Calculated properties

HoPt [Pnma]
functional: r2SCAN
highest phonon energy: 18 meV

SnGaCa [P6$_3$/mmc]
functional: PBEsol with spin–orbit coupling
highest phonon energy: 28 meV